Simulation summary

Cs2AuCdO in No. 11, (010) slab, d_slab = 4.9 Å; HSEsol (remark: doubtful: this k-mesh is coarse for a metal); electron affinity (EA): 1.47 eV
BaSr4Ca8 in No. 12, (110) slab, d_slab = 5.2 Å; r2SCAN+SOC (remark: doubtful: it includes the strain energy of another functional's geometry); specific surface energy: 0.46 J/m^2
AuInSn2 in R3m, (11-20) surface, 6.5 Å film; rMS-RPBEl (remark: doubtful: it includes the strain energy of another functional's geometry); specific surface energy: 0.34 J/m^2
BaPbTa15O32 in No. 146; PBEsol; DOS within ~0.4 eV of EF: 0.186 states/eV per atom; Γ-point frequency of the computational cell's topmost phonon branch: 885.7 cm⁻¹
Y2SiSe in No. 123, neutral B interstitial, 32 atoms/cell; HISS; DOS within ~0.4 eV of EF: 0.183 states/eV per atom
CrPt5 in No. 189; r²SCAN; average volume per atom: 15.2 Å^3/atom
Sc2ZrCo3 in P4/mmm; r²SCAN; elastic constant C13: 60.99 GPa; elastic constant C33: 206.5 GPa; elastic constant C44: 62.68 GPa; max. atomic spin moment ms: 1.205 μ_B; Voigt-Reuss-Hill Poisson ratio ν_VRH: 0.249; longitudinal wave velocity of the polycrystalline aggregate: 5.697 km/s
La3Ga3Al in P-1, neutral Al-on-La antisite (next to 2 Al, 6 Ga and 4 La), 28-atom cell; PBEsol; DOS within ~0.4 eV of EF: 0.592 states/eV per atom
Hf3Ta4C7 in P1; PBEsol (remark: doubtful: it relaxed to a cell whose proportions differ from the given one's by over 8%); DOS within ~0.4 eV of EF: 0.261 states/eV per atom
MgLa2Pd3As4 in P-4m2, Cd substituting for Mg, 1 in 4; PBEsol; DOS within ~0.4 eV of EF: 0.351 states/eV per atom
Cu6ZnAl in P-6m2, neutral C interstitial, 24-atom cell, from the pure elements; BEEF-vdW (remark: doubtful: it includes the strain energy of another functional's geometry); defect formation energy: 3.28 eV
Mg2ScAu4Al in No. 166, neutral Sc vacancy, 32 atoms/cell; r2SCAN+SOC; DOS within ~0.4 eV of EF: 0.358 states/eV per atom